Simulation summary

Calculations on NiWO4 (P2/c) with PBE+D3 yield a formation energy of -1.68 eV per atom. When it is measured, the formation enthalpy is -1128.8 kJ/mol (monoclinic, 298 K).
Calculations on Cs2ZnSn3Se8 (P212121) with DFT (r2SCAN) yield a formation energy of -0.81 eV per atom.